Simulation summary

1. I2KTl (space group No. 164): RPBE direction-averaged hole mass mh (harmonic mean) 1.727 mₑ, G_Hill 4.71 GPa, VRH-averaged elastic modulus E 12.32 GPa, elastic modulus C11 15.24 GPa, elastic modulus C12 8.49 GPa
2. brannerite-type O6ThTi2, +1% uniaxial strain along [001]: LAK direction-averaged hole mass mh (harmonic mean) 1.364 mₑ
3. CO6Si2 (space group No. 5): r2SCAN direction-averaged hole mass mh (harmonic mean) 2.784 mₑ
4. Al2GaIn4P7 (space group No. 160), +3% uniaxial strain along [11-20], other dimensions held: PBE direction-averaged hole mass mh (harmonic mean) 0.175 mₑ, energy difference ΔE with respect to the unstrained lattice 7.692 meV per atom, uniaxial stress (+ tensile, − compressive) 3.386 GPa
5. BaCaO6Ti2 (space group No. 99), +3% biaxial strain in the (001) plane: MS2 (remark: doubtful) direction-averaged hole mass mh (harmonic mean) 1.450 mₑ
6. YInGeSiO7 (space group P1), +2% biaxial strain in the (001) plane, other dimensions held: PBEsol (remark: doubtful) direction-averaged hole mass mh (harmonic mean) 2.199 mₑ
7. Na3F2Cl (space group C2/c): PBEsol (remark: doubtful) direction-averaged hole mass mh (harmonic mean) 2.595 mₑ
8. MoTe4W (space group No. 187), -0.75% biaxial strain in the (0001) plane: rev-vdW-DF2 direction-averaged hole mass mh (harmonic mean) 0.552 mₑ, energy difference ΔE with respect to the unstrained lattice 1.445 meV per atom, average in-plane stress (tensile positive) -1.174 GPa
9. CaPbPt3O8 (space group R3m): PBE (remark: doubtful) direction-averaged hole mass mh (harmonic mean) 1.510 mₑ
10. Ga7InSe8 (space group No. 156), +3.6% shear strain between [1-100] and [0001]: r2SCAN+rVV10 direction-averaged hole mass mh (harmonic mean) 0.306 mₑ
11. InAl2GaSe6, sheet, +3.6% biaxial strain in its plane: PBE direction-averaged hole mass mh (harmonic mean) 0.618 mₑ, energy difference ΔE with respect to the unstrained lattice 19.57 meV per atom, mean in-plane 2D stress (positive = tensile) 2.948 N/m
12. CsCl-type IRb: PBE direction-averaged hole mass mh (harmonic mean) 0.920 mₑ
13. pyrite-type MgTe2: PBE+D3 direction-averaged hole mass mh (harmonic mean) 0.598 mₑ
14. Y2GeSiO7 (space group Cm), +0.75% biaxial strain in the (010) plane: PBE (remark: doubtful) direction-averaged hole mass mh (harmonic mean) 2.977 mₑ
15. Ca2F2O (space group No. 65), at 4.5 GPa: LDA (remark: doubtful) direction-averaged hole mass mh (harmonic mean) 2.472 mₑ
16. Ga2Al2AsSb3 (space group R3m), -2.25% uniaxial strain along [0001], other dimensions held: mBJ direction-averaged hole mass mh (harmonic mean) 0.182 mₑ
17. CdSSeZn (space group No. 156), +3% biaxial strain in the (11-20) plane, other dimensions held: PBE direction-averaged hole mass mh (harmonic mean) 0.257 mₑ, energy difference ΔE with respect to the unstrained lattice 16.82 meV per atom, average in-plane stress (tensile positive) 3.367 GPa
18. Ca2F6KRb (space group No. 225), +2% uniaxial strain along [001]: r2SCAN+D4 (remark: doubtful) direction-averaged hole mass mh (harmonic mean) 3.757 mₑ
19. Mg2Zn3O5 (space group Cm), -1.5% biaxial strain in the (001) plane: PBE (remark: doubtful) direction-averaged hole mass mh (harmonic mean) 0.727 mₑ
20. SSeW (space group No. 187): PBE+D3(BJ) direction-averaged hole mass mh (harmonic mean) 0.790 mₑ
21. BrNdO (space group No. 67), -0.75% uniaxial strain along [100]: PBEsol (remark: doubtful: the gap is so narrow that the bands may be inverted) direction-averaged hole mass mh (harmonic mean) 8.337 mₑ
22. N2OTi2 (space group No. 36): PBE+U (remark: doubtful) direction-averaged hole mass mh (harmonic mean) 2.164 mₑ
23. GeO (space group Cmce): optB88-vdW direction-averaged hole mass mh (harmonic mean) 1.408 mₑ
24. AlGa2In3P6 (space group No. 5): r2SCAN+D3(BJ) direction-averaged hole mass mh (harmonic mean) 0.235 mₑ
25. HfO2 (space group P42/nmc): AM05 (remark: doubtful) direction-averaged hole mass mh (harmonic mean) 1.255 mₑ
26. O6Pb2SnZr (space group No. 123), on the lattice of Pb2TiSnO6: PBEsol direction-averaged hole mass mh (harmonic mean) 0.439 mₑ
27. Ag3Cl4Li (space group No. 12), +1.5% biaxial strain in the (001) plane: PBEsol (remark: doubtful) direction-averaged hole mass mh (harmonic mean) 0.963 mₑ
28. O5STi (space group No. 62), +1.6% biaxial strain in the (001) plane, other dimensions held: PBEsol (remark: doubtful) direction-averaged hole mass mh (harmonic mean) 1.712 mₑ
29. HfO6Pb2Ti (space group No. 99): mBJ direction-averaged hole mass mh (harmonic mean) 0.594 mₑ
30. Mg4O8SiSn (space group No. 156), +1.5% uniaxial strain along [0001]: PBEsol direction-averaged hole mass mh (harmonic mean) 3.570 mₑ, energy difference ΔE with respect to the unstrained lattice 2.016 meV per atom, uniaxial stress (+ tensile, − compressive) 4.057 GPa
31. GeHfO8Si2 (space group No. 2): LDA direction-averaged hole mass mh (harmonic mean) 1.563 mₑ
32. GeN2OSi (space group No. 8), +3% uniaxial strain along [010], other dimensions held: PBE direction-averaged hole mass mh (harmonic mean) 2.232 mₑ, uniaxial stress (+ tensile, − compressive) 7.390 GPa